Formula	Space group	Case	Functional	Remark	Average volume per atom [Å³/atom]
In3CuSb2Te2	P-4m2	-	PET-OMAD-S (machine-learned potential)	-	32.1
AlCuAg2	P4/mmm	-	PET-MAD-S 1.6 (machine-learned potential)	doubtful: it relaxed to a cell whose proportions differ from the given one's by over 8%	15.1
Cu3Mg3S4Te2	P3m1	P = 4 GPa	DFT-PBEsol	-	20.6
NbTaSnS5O	Cm	-	DFT-PBEsol	-	21.2